First-principles data

When a one-layer CuInP2Se6 sheet adopting the CuInP2S6 structure (under -1% biaxial strain, relaxed from a polar initial structure, polarization up) is calculated with DFT (PBEsol) (remark: the same calculation in r2SCAN+rVV10 missed its lab check), the height of the mobile cation above the layer's middle is 1.296 Å.
We ran r2SCAN meta-GGA on a one-layer AgScP2S6 sheet adopting the CuInP2S6 structure (relaxed from a polar start, dipole up) (remark: the same calculation in r2SCAN+rVV10 missed its lab check; it has no polar well) and found that its height of the mobile cation above the layer's middle is -0.001 Å.